DFT results

cubic Co₄MgTb (F4̄3m, #216), (110) surface plane, a half layer of Co termination above TbMgCo₂; r²SCAN; outward relaxation of surface Co atoms relative to the slab center -0.25 Å
monoclinic Bi₂O₁₀STe₂ (C2/c, #15), (310) surface plane, Bi termination above BiO, from the bulk band edges; r²SCAN; electron affinity χ 2.3 eV